We ran r²SCAN on NiCu5 (space group Cmmm) and found that its second-order elastic constant C44 is 103 GPa, its second-order elastic constant C55 is 96.9 GPa and its second-order elastic constant C66 is 98.8 GPa.
We ran r²SCAN on Mg2CdS3 (space group Fdd2) and found that its second-order elastic constant C11 is 92.9 GPa, its second-order elastic constant C12 is 33.7 GPa, its second-order elastic constant C13 is 52.6 GPa, its second-order elastic constant C22 is 93.1 GPa, its second-order elastic constant C23 is 52.6 GPa and its second-order elastic constant C33 is 74.4 GPa.